{"compound": "hafnium carbide (HfC)", "space_group": "Fm-3m, No. 225", "system": "dissolved Ag, rich limits set by the pure elements or spontaneous vacancies, ignoring other compounds", "method": "PBEsol on r2SCAN geometries", "remark": "the same calculation in r2SCAN missed its lab check; this route is in doubt", "activation energy for Hf-vacancy-mediated diffusion at equilibrium under Hf-rich conditions, referenced to the most stable site [eV]": 14.49, "activation energy for Hf-vacancy-mediated diffusion at equilibrium under C-rich conditions, referenced to the most stable site [eV]": 10.83}